At the CCSD(T)//ωB97X-D3(BJ) level, e + BH(CO) → H + B(CO)+ + 2e (dissociative ionization, gas phase) (remark: not checked against measurements) shows a thermochemical threshold energy at 0 K of 12.58 eV.
At the B2GP-PLYP-D3(BJ)//ωB97X-D3(BJ) level, the gas-phase dissociative ionization e⁻ + SbS2 → SbS + S⁺ + 2 e⁻ (remark: not checked against measurements) shows a thermochemical threshold energy at 0 K of 12.69 eV.
According to PBE0-D3(BJ)//ωB97X-D3(BJ), the SO$_{2}$(OH) + F⁺ + 2e⁻ channel in the electron ionization of gas-phase FSO$_{3}$H (parent molecule: fluorosulfonic acid) (remark: not checked against measurements) has a thermochemical threshold energy at 0 K of 21.84 eV.
According to B2GP-PLYP-D3(BJ)//ωB97X-D3(BJ), the gas-phase ion-pair formation e⁻ + ReO3Me → ReO2Me⁺ + O⁻ + e⁻ (remark: not checked against measurements) has a thermochemical threshold energy at 0 K of 14.14 eV.
At the r2SCAN-D4//ωB97X-D3(BJ) level, the gas-phase ion-pair formation e⁻ + SnH2(NCMe) → SnH2⁻ + MeCN⁺ + e⁻ (NCMe: acetonitrile) (remark: not checked against measurements) shows a thermochemical threshold energy at 0 K of 11.01 eV.
According to CCSD(T)//ωB97X-D3(BJ), the gas-phase dissociative electron attachment e⁻ + RuF2(OH) → RuF(OH)⁻ + F (remark: not checked against measurements) has a thermochemical threshold energy at 0 K of 1.67 eV.
According to ωB97M-V//ωB97X-D3(BJ), the gas-phase dissociative electron attachment e⁻ + Si(OEt) → Si⁻ + OEt (remark: not checked against measurements; a structure keeps a stray imaginary mode) has a thermochemical threshold energy at 0 K of 3.25 eV.
At the PBE0-D3(BJ)//ωB97X-D3(BJ) level, the gas-phase dissociative electron attachment e⁻ + SiH2(NH2) → SiH2⁻ + NH2 (remark: not checked against measurements) shows a thermochemical threshold energy at 0 K of 2.33 eV.
At the r2SCAN-D4//ωB97X-D3(BJ) level, the gas-phase dissociative ionization e⁻ + TeH(OMe) → Te(OMe)⁺ + H + 2 e⁻ (remark: not checked against measurements) shows a thermochemical threshold energy at 0 K of 10.79 eV.
According to B2GP-PLYP-D3(BJ)//ωB97X-D3(BJ), the gas-phase dissociative ionization e⁻ + FeCpH(CO) → FeCpH + CO⁺ + 2 e⁻ (remark: not checked against measurements) has a thermochemical threshold energy at 0 K of 15.09 eV.
At the ωB97M-V//ωB97X-D3(BJ) level, the gas-phase dissociative electron attachment e⁻ + mmp → Me2CO + CH2OMe⁻ (rearranged) (parent molecule: 1-methoxy-2-methyl-2-propoxyl radical) (remark: not checked against measurements) shows a thermochemical threshold energy at 0 K of -1.80 eV.
At the r2SCAN-D4//ωB97X-D3(BJ) level, the gas-phase dissociative ionization e⁻ + 4-ClC6H4NH2 → C6H6N (SMILES Nc1cc[c]cc1) + Cl⁺ + 2 e⁻ (parent molecule: 4-chloroaniline) shows a thermochemical threshold energy at 0 K of 17.08 eV.